Calculations on neutral Te on the Sc site (next to 6 Sb) in hexagonal Sc3Sb2Te (P6_3/mmc) (48 atoms/cell) with r2SCAN yield an average nearest-neighbor outward relaxation at the defect site of 0.029 Å and a largest host-atom relaxation distance of 0.141 Å.
With BEEF-vdW, we obtain for neutral Sc on the Ag site in tetragonal La2ScAg (P4mm) (32-atom simulation cell, with respect to the elemental phases) (remark: doubtful: it includes the strain energy of another functional's geometry) a formation enthalpy of 0.98 eV.
Calculations on orthorhombic Sr2AlPbBi4 (Pmma) with r2SCAN yield a mean atomic volume of 30.8 A^3/atom.
With r2SCAN, we obtain for orthorhombic Mo4Ni3 (Cmmm) a lattice parameter a of 4.733 Å, a b-axis lattice constant of 8.192 Å and a cell length c of 4.790 Å.
With PET-OMat-S (machine-learned potential), we obtain for monoclinic ordered LiMg0.5Cd1.5ScTe4 (C2) a mean atomic volume of 35.0 A^3/atom.
With r2SCAN, we obtain for neutral B in an interstitial position in cubic V4AlSe8 (F-43m) (26 atoms/cell) (remark: doubtful) a largest on-site spin moment of 1.956 μB.
With r2SCAN, we obtain for a neutral O vacancy (next to 2 Ti) in Ba3Ti2MnO9 (P-3m1) (45-atom cell, from the pure elements) a formation enthalpy of 3.61 eV.
Calculations on a neutral vacant Ga site in tetragonal ordered Sc0.25Ga0.5Al0.25N (P-4m2) (32 atoms/cell) with DD-RSH-CAM (remark: doubtful: a hybrid seldom loses a moment, so this one has probably kept a false state from its start) yield a calculated widest gap in the density of states around EF of 1.688 eV, a calculated HOMO-LUMO gap of 0.000 eV, a cell spin magnetic moment of 0.000 μB and a largest on-site spin moment of 0.000 μB.
Calculations on BiAsSe (C2/m) with r2SCAN+D3(BJ) yield a lattice parameter a of 5.797 Å, a b-axis lattice constant of 5.663 Å, a cell length c of 10.09 Å, a density of 7.275 g/cm3, an average nearest-neighbor distance ⟨dNN⟩ of 2.666 Å and an average distance from Bi to its 5 nearest neighbors of 2.903 Å.
With PET-OMat-S (machine-learned potential), we obtain for Pb substituting for Sb in LiCu2SbSe4 (I-42m) (1 in 4) a substitution energy E_sub of -0.02 eV.
Calculations on Si substituting for Ga in rhombohedral ordered In0.5Ga0.5As (R-3m) (substituted fraction x = 1/7) with PBEsol yield a lattice parameter a of 3.882 Å, a cell length c of 18.82 Å, a doped-site bond distance d_avg, averaged over the 6 nearest neighbours of 2.557 Å and a ΔV_atom/V_atom of -0.505 %.
With PBEsol, we obtain for orthorhombic Ge2N2S (Cmc2_1) a mean atomic volume of 15.8 A^3/atom.
Calculations on tetragonal Ti2Al3 (P4/m) with EAM (force field) yield a mean atomic volume of 16.6 A^3/atom.
With GFN1-xTB (tight binding), we obtain for trigonal ordered Sn0.375Si0.625 (P3m1) an elastic stiffness constant C44 of 11.09 GPa, a Poisson's ratio (Hill) of 0.361 and a hardness (Vickers, empirical estimate) of 2.665 GPa.
With r2SCAN, we obtain for the monoclinic Sr2In3Bi2(110) surface (C2/m) (9.5-Å-thick slab) an E_vac − EF of 3.24 eV.
Calculations on a neutral Sb vacancy (site 3 of 3) in In5AlSb6 (P-4m2) (24-atom cell, from the pure elements) with LDA (remark: doubtful: it includes the strain energy of another functional's geometry) yield a formation enthalpy of 2.67 eV.
With LDA, we obtain for Pd substituting for Ag (next to 5 Ag, 4 Au and 3 In) in monoclinic Au2Ag3In2 (C2/m) (substituted fraction x = 1/12) a density of electronic states g(E) within roughly 0.4 eV on either side of the Fermi level of 0.273 states/eV per atom.
Calculations on tetragonal V2CoRu (P4/mmm) with PET-OMat-S (machine-learned potential) yield an enthalpy of mixing ΔH_mix from the Pm-3m end members VRu and VCo of 10.77 meV/atom.
Calculations on a neutral Rh interstitial in monoclinic Ba8RhPtAg2 (P2/m) (24 atoms/cell) with MVS yield a density of electronic states g(E) within roughly 0.4 eV on either side of the Fermi level of 0.628 states/eV per atom.
Calculations on a neutral Cr vacancy in V4CrFe3 (P4/mmm) (32-atom cell, from the pure elements) with vdW-DF2 (remark: doubtful: it includes the strain energy of another functional's geometry) yield a formation enthalpy of 2.05 eV.
With r2SCAN+rVV10, we obtain for antiperovskite MgCo3C a density of electronic states g(E) within roughly 0.4 eV on either side of the Fermi level of 0.614 states/eV per atom, a spin polarization ratio near the Fermi energy of 3.47 % and a largest on-site spin moment of 0.758 μB.
With HSE06, we obtain for WAlGe (I4mm) (remark: doubtful: it includes the strain energy of another functional's geometry) an enthalpy of mixing ΔH_mix from the I4/mmm end members WGe2 and WAl2 of -103.3 meV/atom.
With r2SCAN, we obtain for the tetragonal Mn3Fe4(101) surface (I4/mmm) (8.2-Å-thick slab) (remark: doubtful: the cells may differ in a second way, such as a distortion that only some of them made, so their differences needn't come from the stated change) a magnetic moment per atom of 3.27 μ_B/atom.
With rMS-RPBEl, we obtain for orthorhombic Ag3AuSn4 (Cmce) a density of electronic states g(E) within roughly 0.4 eV on either side of the Fermi level of 0.349 states/eV per atom.
Calculations on tetragonal LaRuSn3 (I4mm) with PBEsol yield a density of electronic states g(E) within roughly 0.2 eV on either side of the Fermi level of 0.417 states/eV per atom, a GH of 31.38 GPa, a polycrystalline Young's modulus (Hill) of 84.01 GPa, an elastic stiffness constant C11 of 141.8 GPa, an elastic stiffness constant C12 of 51.04 GPa and an elastic stiffness constant C13 of 66.36 GPa.
Calculations on the trigonal Ga3N2P(10-10) surface (P31m) (15.3-Å-thick slab) with r2SCAN yield an average nearest-neighbor distance ⟨dNN⟩ of 2.000 Å, a distance between the top and bottom atomic planes of the slab of 14.73 Å and a minimum interatomic distance of 1.859 Å.
With r2SCAN, we obtain for Ta substituting for Ti in TiIrGe (P63/mmc) (1 in 12) a lattice parameter a of 4.339 Å, a cell length c of 5.474 Å, a doped-site bond distance d_avg, averaged over the 14 nearest neighbours of 2.847 Å and a ΔV_atom/V_atom of 0.408 %.
Calculations on the hexagonal ordered Hf0.5Ti0.5Pd2Al(11-20) surface (P-6m2) (4.2-Å-thick slab) with HSE06 yield an E_vac − EF of 4.50 eV.
Calculations on a neutral P vacancy in Sc2Rh5P2 (P4/mmm) (36-atom cell) with r2SCAN yield an average nearest-neighbor outward relaxation at the defect site of -0.104 Å and a largest host-atom relaxation distance of 0.176 Å.
With HSE06, we obtain for the (100) surface of LaBiO2Te (I4mm) (6.1 Å film) a calculated lowest direct band-gap energy E_dir of 0.708 eV.
Calculations on NaAgZnSnS4 (I-4) with HSE06 (remark: doubtful) yield a mh* (harmonic average over directions) of 0.659 mₑ.
With HSE06, we obtain for Ge substituting for P in AgZrPO5 (C2/c) (1 in 4) a lattice parameter a of 7.023 Å, a b-axis lattice constant of 8.821 Å, a cell length c of 7.692 Å, a doped-site bond distance d_avg, averaged over the 4 nearest neighbours of 1.755 Å and a ΔV_atom/V_atom of -0.598 %.